Relaxed structures from a DFT study of the aqueous cleavage of the Ge-Ge bond of GeH-Ge at a corner of a ten-atom cage cut from germanium and capped with H, as on a (111) face (a cluster model of germanium) by water; 3 further explicit waters

They can include metastable forms and fragments. Learned potentials proposed many of the starting structures.

The reactants' complex (10 Ge, 24 H and 4 O atoms, singlet), relaxed in B3LYP-D4 in a continuum of water:
38
pbc="F F F"
Ge -0.327 -2.457 -0.501
Ge 0.494 -0.576 -1.823
Ge -1.209 -0.038 -3.491
Ge -3.281 0.606 -2.367
Ge -4.063 -1.236 -0.967
Ge -2.355 -1.799 0.686
Ge -1.915 0.151 2.086
Ge -1.168 2.023 0.709
Ge 0.877 1.423 -0.477
Ge -2.884 2.551 -0.946
O 3.64 -1.573 0.239
O 3.484 1.087 3.078
O 2.009 -1.129 2.42
O 5.03 0.737 0.829
H -0.656 -3.63 -1.461
H 0.747 -2.98 0.48
H 1.82 -0.984 -2.526
H -1.465 -1.259 -4.412
H -0.722 1.115 -4.404
H -4.362 0.947 -3.429
H -5.384 -0.839 -0.262
H -4.38 -2.477 -1.841
H -2.852 -2.974 1.571
H -3.195 0.543 2.866
H -0.839 -0.186 3.15
H -0.91 3.262 1.61
H 2.049 1.228 0.508
H 1.28 2.585 -1.421
H -2.436 3.761 -1.805
H -4.202 2.968 -0.244
H 2.496 -1.34 1.586
H 3.204 -1.493 -0.623
H 3.949 0.907 3.908
H 4.166 -0.741 0.34
H 2.904 0.298 2.927
H 1.114 -0.887 2.137
H 4.822 1.46 0.218
H 4.52 0.944 1.651

The products' complex (10 Ge, 24 H and 4 O atoms, singlet), relaxed in B3LYP-D4 in a continuum of water:
38
pbc="F F F"
Ge 1.848 -0.809 0.617
Ge 1.61 0.037 -1.658
Ge 1.059 -1.812 -3.152
Ge -1.002 -2.907 -2.439
Ge -0.763 -3.703 -0.144
Ge -0.232 -1.852 1.353
Ge -2.09 -0.265 1.351
Ge -1.521 1.823 0.212
Ge -0.135 1.741 -1.802
Ge -2.921 -1.426 -2.684
O 2.085 3.304 0.77
O 0.323 1.469 3.689
O -0.534 2.749 1.474
O 2.817 2.569 3.327
H 2.276 0.317 1.582
H 2.978 -1.871 0.643
H 2.951 0.678 -2.11
H 0.912 -1.292 -4.604
H 2.212 -2.847 -3.159
H -1.26 -4.128 -3.364
H 0.358 -4.771 -0.09
H -2.07 -4.397 0.315
H -0.05 -2.395 2.796
H -3.339 -0.907 0.708
H -2.475 0.106 2.805
H -2.778 2.712 0.009
H 0.501 3.143 -1.97
H -1.025 1.501 -3.042
H -2.775 -0.151 -1.837
H -4.22 -2.14 -2.248
H 2.383 2.596 0.178
H 2.442 3.057 1.659
H 0.371 0.524 3.478
H 2.909 3.32 3.933
H -3.088 -0.999 -4.16
H 0.366 2.98 1.137
H -0.066 1.89 2.875
H 1.944 2.158 3.554

An intermediate (10 Ge, 24 H and 4 O atoms, singlet), relaxed in B3LYP-D4 in a continuum of water:
38
pbc="F F F"
Ge -2.587 0.595 -0.63
Ge -1.358 1.709 1.159
Ge -1.994 0.795 3.333
Ge -1.545 -1.61 3.447
Ge -2.966 -2.618 1.727
Ge -2.297 -1.823 -0.484
Ge 0.035 -2.401 -0.917
Ge 1.572 -0.884 0.225
Ge 1.036 1.437 0.775
Ge 0.921 -2.102 3.354
O 2.487 -0.348 -1.783
O 2.289 3.112 -3.12
O 4.196 1.764 -1.667
O 0.524 0.941 -3.199
H -4.092 0.951 -0.546
H -2.108 1.116 -2.014
H -1.661 3.233 1.104
H -1.199 1.567 4.422
H -3.488 1.139 3.58
H -2.158 -2.064 4.812
H -2.828 -4.165 1.741
H -4.482 -2.325 1.911
H -3.148 -2.504 -1.592
H 0.347 -2.349 -2.431
H 0.35 -3.834 -0.429
H 2.979 -1.401 0.584
H 1.842 1.796 2.047
H 1.523 2.362 -0.36
H 0.945 -1.325 1.858
H 0.696 -3.509 2.616
H 3.166 0.371 -1.685
H 1.779 0.054 -2.343
H 1.881 3.842 -2.631
H 1.596 2.416 -3.161
H 4.221 2.116 -0.764
H 3.558 2.346 -2.15
H -0.316 0.994 -2.711
H 0.284 0.607 -4.078

A reactant or product on its own (10 Ge, 18 H and 1 O atoms, singlet), relaxed in B3LYP-D4 in a continuum of water:
29
pbc="F F F"
O 0.871 -3.096 0.604
Ge 2.342 -2.323 -0.198
Ge 3.097 -0.466 1.205
Ge 1.295 1.173 1.364
Ge -0.637 0.127 2.443
Ge -2.563 0.125 0.949
Ge -3.207 2.44 0.503
Ge -2.028 -0.969 -1.164
Ge -0.088 0.079 -2.225
Ge 1.696 -1.574 -2.436
Ge 0.754 1.942 -0.89
H 0.16 -2.448 0.726
H 3.316 -3.526 -0.211
H 3.503 -0.986 2.606
H 4.357 0.156 0.556
H 1.77 2.376 2.222
H -0.992 0.888 3.745
H -0.276 -1.32 2.858
H -3.757 -0.597 1.627
H -3.143 2.753 -1.007
H -4.648 2.726 0.984
H -2.264 3.423 1.228
H -3.254 -0.885 -2.108
H -1.747 -2.473 -0.935
H -0.489 0.588 -3.634
H 2.939 -0.959 -3.124
H 1.24 -2.78 -3.293
H -0.278 3.093 -0.842
H 2.032 2.513 -1.555
